CrCu4 (I4/m, #87); r²SCAN; electronic DOS in a window of about ±0.2 eV centered on the Fermi energy: 0.422 states/eV per atom; spin polarization near the Fermi level: 19.99 %; largest on-site spin moment: 3.527 Bohr magnetons